Relaxed structures from a DFT study of interstitial O near the interface of SiO2 on the polar faces of 4H-SiC (model 3)

They can include metastable forms and reference structures, such as a clean host or a free molecule. Learned potentials proposed many of the starting structures, and made any amorphous part.

A periodic cell (C182H16O125Si238, charge -1, net moment 1 μB), relaxed in HSE06:
561
Lattice="10.6704 11.089 0 -11.524 11.089 0 -0.2774 0.1456 26.3739" pbc="T T T"
C 4.122 4.501 0.606
C 3.269 7.492 0.59
C 3.683 15.579 0.615
C 2.844 18.566 0.595
C 1.954 2.183 0.749
C -0.971 3.014 0.735
C 1.152 5.221 0.748
C -5.594 9.639 0.693
C 5.504 9.654 0.685
C -3.5 11.875 0.696
C 7.603 11.882 0.674
C -6.498 12.614 0.706
C 4.597 12.617 0.713
C -1.399 14.1 0.743
C -4.389 14.857 0.683
C 6.699 14.853 0.691
C 0.034 0.054 0.75
C -1.805 5.968 0.795
C -4.793 6.706 0.772
C 6.311 6.715 0.764
C 0.33 8.174 0.797
C -2.59 8.98 0.824
C 8.507 8.983 0.824
C -8.69 10.409 0.833
C 2.407 10.415 0.842
C -0.393 11.143 0.762
C 1.525 13.272 0.76
C 0.721 16.307 0.757
C -2.23 17.055 0.807
C -0.097 19.259 0.8
Si -7.812 13.843 1.237
Si 0.724 3.498 1.341
Si -2.254 4.243 1.327
Si 2.864 5.744 1.266
Si -6.092 7.936 1.314
Si 5.009 7.946 1.302
Si -6.914 10.883 1.287
Si 4.182 10.888 1.294
Si -1.758 12.352 1.289
Si 9.342 12.354 1.281
Si -4.791 13.119 1.319
Si 6.305 13.116 1.319
Si 3.281 13.839 1.251
Si -2.678 15.331 1.335
Si -5.676 16.074 1.307
Si 5.411 16.069 1.314
Si 2.432 16.825 1.277
Si -0.109 6.456 1.37
Si -3.075 7.203 1.352
Si 2.025 8.661 1.379
Si -0.873 9.445 1.415
Si -3.928 10.179 1.382
Si 7.172 10.186 1.373
Si 0.294 14.585 1.351
Si -0.535 17.543 1.381
Si -3.496 18.295 1.356
Si 1.6 19.745 1.377
Si -1.298 20.535 1.414
Si -9.901 11.633 1.623
Si 1.194 11.634 1.633
C 0.745 3.496 3.23
C -2.246 4.235 3.217
C 2.884 5.73 3.175
C -0.1 6.456 3.249
C -3.085 7.213 3.233
C -6.093 7.937 3.206
C 5.008 7.941 3.197
C -3.935 10.159 3.248
C 7.164 10.162 3.243
C -6.932 10.885 3.199
C 4.166 10.887 3.202
C -1.798 12.363 3.208
C 9.301 12.362 3.201
C -4.8 13.111 3.205
C 6.298 13.108 3.204
C -7.804 13.849 3.163
C 3.291 13.849 3.172
C 0.317 14.586 3.239
C -2.672 15.324 3.225
C -5.666 16.069 3.195
C 5.426 16.066 3.2
C 2.454 16.817 3.186
C -3.509 18.304 3.237
C 2.038 8.665 3.261
C -0.923 9.423 3.287
C -0.527 17.546 3.261
C 1.611 19.752 3.263
C -1.348 20.512 3.288
C -9.912 11.629 3.412
C 1.185 11.631 3.419
Si 2.457 4 3.825
Si -3.526 5.472 3.838
Si 4.582 6.214 3.83
Si 5.873 11.384 3.85
Si -3.088 13.596 3.843
Si 8.011 13.595 3.837
Si -6.091 14.345 3.82
Si 5.006 14.342 3.823
Si 2.028 15.088 3.836
Si -3.95 16.562 3.842
Si 4.152 17.301 3.838
Si 0.309 1.79 3.906
Si -0.535 4.733 3.858
Si 1.608 6.942 3.867
Si -1.375 7.692 3.877
Si -4.379 8.428 3.853
Si 6.722 8.43 3.851
Si -7.358 9.167 3.866
Si 3.741 9.167 3.86
Si 0.766 9.883 3.945
Si 8.879 10.65 3.875
Si -2.221 10.65 3.877
Si -5.227 11.386 3.851
Si -8.182 12.136 3.885
Si 2.916 12.136 3.889
Si -0.12 12.881 3.913
Si -0.962 15.823 3.87
Si 1.18 18.03 3.879
Si -1.799 18.783 3.886
Si 0.34 20.972 3.948
C 2.462 3.996 5.726
C -0.526 4.734 5.747
C -3.522 5.47 5.73
C 4.587 6.213 5.723
C -4.378 8.424 5.741
C 6.724 8.422 5.742
C 3.741 9.17 5.749
C -5.226 11.381 5.74
C 5.877 11.378 5.738
C -3.089 13.598 5.737
C 8.01 13.596 5.731
C -6.084 14.342 5.716
C 5.015 14.341 5.718
C 2.034 15.086 5.736
C -3.947 16.561 5.735
C 4.157 17.302 5.73
C 0.32 1.783 5.782
C 1.611 6.946 5.754
C -1.379 7.688 5.76
C -7.36 9.17 5.758
C 0.762 9.897 5.811
C -2.229 10.645 5.763
C 8.871 10.642 5.763
C -8.196 12.13 5.767
C 2.906 12.132 5.768
C -0.107 12.874 5.787
C -0.953 15.825 5.76
C 1.181 18.036 5.77
C -1.803 18.78 5.774
C 0.334 20.985 5.818
Si 6.298 13.107 6.347
Si -5.658 16.068 6.349
Si 5.438 16.069 6.348
Si 0.758 3.509 6.379
Si -2.234 4.238 6.352
Si 2.887 5.716 6.366
Si -0.096 6.459 6.379
Si -3.091 7.195 6.363
Si -6.085 7.932 6.372
Si 5.015 7.932 6.365
Si 2.042 8.664 6.4
Si -0.954 9.407 6.401
Si -3.942 10.145 6.368
Si 7.159 10.143 6.369
Si -6.927 10.892 6.385
Si 4.175 10.89 6.377
Si -9.913 11.637 6.403
Si 1.188 11.639 6.396
Si -1.811 12.371 6.386
Si 9.287 12.368 6.381
Si -4.802 13.109 6.35
Si -7.783 13.857 6.366
Si 3.315 13.86 6.369
Si 0.33 14.599 6.391
Si -2.662 15.328 6.362
Si 2.46 16.806 6.381
Si -0.525 17.548 6.401
Si -3.512 18.282 6.373
Si 1.614 19.753 6.415
Si -1.379 20.499 6.416
C -2.224 4.241 8.228
C -3.083 7.197 8.24
C 5.013 7.928 8.247
C -3.94 10.136 8.248
C -4.803 13.106 8.227
C 6.297 13.102 8.225
C -7.789 13.853 8.243
C 3.309 13.858 8.245
C -2.652 15.33 8.239
C -5.658 16.066 8.233
C 5.436 16.069 8.23
C 0.763 3.505 8.263
C 2.884 5.718 8.25
C -0.088 6.466 8.262
C -6.088 7.928 8.255
C 2.04 8.667 8.281
C -0.949 9.406 8.279
C 7.163 10.132 8.252
C -6.935 10.889 8.263
C 4.17 10.886 8.252
C -9.918 11.636 8.293
C 1.19 11.638 8.277
C -1.804 12.365 8.256
C 9.292 12.362 8.252
C 0.336 14.599 8.276
C 2.457 16.809 8.267
C -0.521 17.555 8.293
C -3.502 18.28 8.256
C 1.608 19.756 8.3
C -1.376 20.501 8.303
Si -3.94 3.749 8.828
Si -4.361 14.834 8.844
Si 2.042 2.275 8.914
Si -0.949 2.996 8.866
Si 4.151 4.481 8.875
Si 1.182 5.231 8.899
Si -1.796 5.974 8.868
Si -4.788 6.708 8.862
Si 6.311 6.708 8.858
Si 3.31 7.43 8.908
Si 0.334 8.185 8.927
Si -2.651 8.911 8.908
Si -5.652 9.653 8.879
Si 5.45 9.651 8.874
Si -8.64 10.395 8.918
Si 2.465 10.393 8.899
Si -0.521 11.13 8.899
Si 10.564 11.139 8.93
Si -3.518 11.868 8.858
Si 7.585 11.864 8.856
Si -6.514 12.622 8.876
Si 4.579 12.621 8.863
Si 1.617 13.366 8.912
Si -1.379 14.093 8.882
Si 3.727 15.574 8.888
Si 0.758 16.323 8.921
Si -2.226 17.045 8.909
Si 2.881 18.522 8.928
Si -3.076 19.994 8.921
Si -0.095 19.277 8.956
C -0.949 2.985 10.741
C -3.936 3.752 10.687
C -1.777 5.977 10.746
C -4.778 6.713 10.733
C -3.52 11.861 10.72
C 7.578 11.851 10.724
C 4.57 12.62 10.741
C -4.36 14.841 10.706
C -5.205 17.804 10.724
C 4.137 4.482 10.756
C 1.176 5.232 10.791
C 3.304 7.424 10.81
C 0.346 8.193 10.836
C -2.637 8.901 10.811
C -5.655 9.648 10.753
C 5.45 9.644 10.752
C -8.646 10.398 10.806
C 2.47 10.394 10.784
C -0.51 11.124 10.778
C 10.555 11.146 10.836
C -6.52 12.623 10.758
C -9.479 13.369 10.817
C 1.622 13.372 10.814
C -1.377 14.081 10.759
C 3.719 15.575 10.777
C 0.756 16.327 10.816
C -2.212 17.033 10.808
C 2.874 18.518 10.834
C -3.064 19.98 10.83
C -0.089 19.288 10.873
Si -2.216 4.244 11.294
Si -5.223 4.987 11.299
Si -4.793 13.118 11.315
Si 6.297 13.107 11.267
Si -5.66 16.076 11.272
Si 0.739 3.51 11.397
Si -0.084 6.469 11.443
Si -3.071 7.157 11.419
Si -6.07 7.921 11.387
Si 5.026 7.915 11.37
Si -3.942 10.141 11.37
Si 7.159 10.129 11.376
Si -6.927 10.887 11.382
Si 4.179 10.886 11.371
Si -9.919 11.642 11.434
Si 1.193 11.632 11.404
Si -1.818 12.344 11.358
Si 9.24 12.376 11.419
Si 0.315 14.601 11.41
Si -2.661 15.294 11.401
Si -3.505 18.234 11.438
Si 2.869 5.696 11.453
Si -9.043 8.691 11.507
Si 2.056 8.688 11.466
Si -0.934 9.423 11.48
Si -7.763 13.864 11.459
Si 3.336 13.865 11.461
Si 2.45 16.79 11.488
Si -0.514 17.554 11.476
Si -1.373 20.518 11.516
C -2.19 4.256 13.112
C -5.244 4.996 13.111
C -4.784 13.119 13.134
C 6.291 13.089 13.073
C -5.698 16.101 13.064
C -6.057 7.893 13.249
C 5.027 7.889 13.238
C -3.954 10.126 13.225
C 7.144 10.107 13.248
C -6.919 10.887 13.246
C 4.201 10.884 13.249
C -1.816 12.31 13.199
C 0.705 3.52 13.274
C -3.063 7.107 13.331
C -9.922 11.679 13.313
C 1.211 11.661 13.278
C 9.182 12.391 13.342
C 0.29 14.606 13.283
C -2.66 15.252 13.286
C 2.853 5.679 13.402
C -0.06 6.481 13.357
C -9.007 8.72 13.448
C 2.092 8.717 13.394
C -0.916 9.433 13.421
C -7.732 13.877 13.428
C 3.374 13.871 13.435
C -0.496 17.564 13.382
C -3.507 18.183 13.355
C 2.447 16.771 13.453
C -1.37 20.545 13.473
Si 5.903 11.424 13.749
Si 0.238 1.799 13.828
Si -2.816 2.66 13.839
Si 4.611 6.155 13.835
Si 6.737 8.348 13.826
Si -4.337 8.373 13.822
Si -5.221 11.433 13.769
Si -0.157 12.856 13.78
Si -0.587 4.763 13.871
Si -3.559 5.274 13.855
Si -6.449 6.166 13.872
Si 3.859 9.166 13.934
Si -2.28 10.639 13.935
Si -8.162 12.116 13.904
Si 2.944 12.109 13.89
Si -3.108 13.485 13.899
Si -5.897 14.435 13.876
Si 5.224 14.397 13.868
Si -1.011 15.833 13.925
Si -4.052 16.361 13.894
Si 2.386 3.92 14.014
Si 1.646 6.999 14.004
Si -1.377 7.681 13.981
Si -7.212 9.176 13.979
Si 0.818 9.984 14.028
Si 8.779 10.661 13.985
Si 1.966 15.001 14.04
Si -1.817 18.762 14.006
Si -10.288 9.995 14.068
Si 1.213 18.081 14.051
C -3.931 3.736 15.079
C -4.815 15.244 15.238
O 0.082 1.895 15.438
O -4.326 8.262 15.427
O -5.216 11.611 15.366
O 6.024 11.652 15.363
O -0.279 12.904 15.389
O -3.223 13.074 15.436
O -0.906 4.844 15.502
O -6.192 6.003 15.478
O 4.752 6.019 15.461
H -1.387 7.658 15.461
O 6.697 8.253 15.451
O -2.564 10.653 15.54
O -8.127 11.947 15.527
O 3.001 11.924 15.512
H -1.844 18.741 15.487
O 2.046 3.658 15.648
O 1.755 7.215 15.64
O -6.787 9.185 15.581
O 4.229 9.157 15.564
O 8.455 10.684 15.618
O -1.215 15.982 15.555
O 1.038 10.224 15.672
O -10.099 10.263 15.712
O 1.63 14.708 15.667
O 1.268 18.261 15.694
H -3.93 3.736 16.163
Si -3.807 11.518 16.246
H -4.596 15.025 16.27
Si 7.105 11.11 16.43
Si 1.011 2.678 16.497
Si 5.541 8.753 16.467
Si -5.378 8.939 16.468
Si 0.585 13.698 16.483
Si 1.978 11.24 16.559
Si -9.141 11.278 16.589
Si -0.603 4.912 17.087
Si 4.656 6.082 17.063
Si -6.278 6.223 17.071
O -4.604 10.156 17.128
Si -0.929 15.95 17.139
Si 1.826 6.804 17.201
O 6.295 9.957 17.251
O 1.281 12.508 17.309
O -9.832 12.567 17.319
Si 1.456 17.863 17.253
O 7.471 12.299 17.441
O 0.013 3.471 17.493
O 0.544 5.934 17.473
O 3.127 5.918 17.494
O 5.189 7.558 17.494
O -5.735 7.691 17.479
O -0.432 14.453 17.484
O 2.862 17.157 17.512
O -3.484 12.267 17.641
O 0.311 16.832 17.609
O 2.732 10.526 17.786
O -8.418 10.56 17.827
O -6.098 15.99 17.824
O 5.145 16.089 17.814
O -1.78 5.499 18.041
O -2.121 16.598 18.029
O 1.794 7.902 18.387
O 1.326 18.99 18.405
Si 7.166 12.779 18.929
Si -3.924 12.797 19.034
O -4.552 14.293 19.003
O 6.605 14.291 18.967
Si -5.851 15.212 19.215
Si 5.319 15.254 19.18
Si -1.477 6.298 19.449
O -0.585 7.669 19.442
Si -8.542 10.551 19.438
Si 2.598 10.553 19.398
Si -1.902 17.346 19.468
O -1.032 18.728 19.485
O 4.051 14.325 19.591
Si 0.911 8.254 19.709
O 6.095 11.799 19.661
O -7.1 14.284 19.661
Si 0.462 19.326 19.738
O 1.176 9.862 19.836
O -5 11.826 19.776
O 8.561 12.693 19.752
O -7.29 9.64 19.936
O 3.843 9.632 19.905
O -9.961 9.847 19.868
O -2.571 12.858 19.924
O -2.921 6.725 20.009
O 2.676 12.058 20.013
O -3.373 17.748 19.978
O -8.485 12.042 20.086
O -5.079 5.23 20.364
O -0.702 5.209 20.386
O -1.163 16.234 20.403
O -5.586 16.33 20.355
O -5.233 7.899 20.513
O 5.897 7.893 20.544
Si 3.433 13.315 20.71
Si -4.324 6.595 20.784
Si -7.706 13.282 20.786
Si -4.758 17.642 20.79
Si -6.333 8.962 21.045
Si 4.784 8.962 21.034
O 1.38 7.651 21.153
O 0.938 18.724 21.178
Si 5.848 11.728 21.27
Si -5.273 11.723 21.366
Si 8.638 12.75 21.357
Si -2.529 12.858 21.515
O 4.609 12.689 21.635
O 5.574 10.204 21.734
O -6.544 12.651 21.724
O 2.494 14.164 21.712
O -1.6 3.133 21.799
Si -0.745 4.49 21.827
O -5.547 10.181 21.784
O -8.64 14.156 21.769
Si -1.181 15.609 21.888
O 3.819 8.167 22.047
O 9.67 11.68 21.979
O 7.177 12.35 21.953
O -2.162 14.337 22.022
O 2.807 5.729 22.099
O -7.284 8.14 22.052
O -1.431 11.814 22.068
O -3.966 12.351 22.094
O 2.366 16.797 22.098
Si 2.479 7.307 22.29
Si 2.047 18.373 22.302
O -3.991 6.448 22.366
O -4.384 17.449 22.36
O 0.695 4.21 22.47
O 0.271 15.232 22.451
Si 2.297 4.289 22.633
Si 1.872 15.346 22.611
O -1.521 5.476 22.816
O -1.823 16.739 22.833
O 8.796 9.574 23.279
O -2.363 9.673 23.288
Si -2.876 6.022 23.438
Si 9.502 11.024 23.437
Si -3.26 17.073 23.445
Si -1.607 11.09 23.486
O 2.026 7.622 23.854
O 1.606 18.677 23.871
O -0.132 11.037 24.139
O -11.227 11.054 24.115
O 2.722 4.215 24.211
O 2.279 15.264 24.194
O -2.384 7.3 24.278
Si -3.02 8.747 24.438
O 8.571 11.859 24.446
O -2.951 18.335 24.383
Si -3.474 19.828 24.446
O -3.442 5.013 24.535
O 6.442 8.697 24.512
O -2.495 11.941 24.526
O -3.71 15.927 24.464
O -4.621 8.596 24.562
O 4.82 15.137 24.643
O -6.225 15.273 24.614
O -7.115 9.08 24.704
O 3.95 9.139 24.703
O -5.123 11.071 24.692
O 5.907 11.172 24.698
O -4.453 13.488 24.702
O 6.813 13.567 24.673
O 4.079 6.431 24.77
O 3.656 17.462 24.773
Si 3.926 4.848 25.114
Si -7.915 7.706 25.06
Si 3.167 7.753 25.053
Si 3.477 15.881 25.117
Si -5.698 9.648 25.217
Si 5.368 9.72 25.204
Si -3.946 12.072 25.223
Si 7.162 12.099 25.195
Si -4.76 14.962 25.202
Si 6.317 14.976 25.216
Si -10.705 11.488 25.57
Si 0.392 11.489 25.585
O 1.362 1.968 25.724
O 0.934 13.058 25.735
O -2.543 9.422 25.817
O 8.543 9.42 25.816
O -9.359 10.554 25.799
O 1.741 10.559 25.81
H -1.215 3.182 26.012
H 0.821 5.357 26.024
H 6.055 6.864 26.043
H -6.762 12.742 25.983
H 4.323 12.746 25.989
H -1.642 14.269 26.02
H 0.389 16.446 26.034
H -2.053 6.132 26.08
H -5.053 6.85 26.052
H 0.05 8.333 26.074
H -2.475 17.216 26.093
H -0.376 19.413 26.077
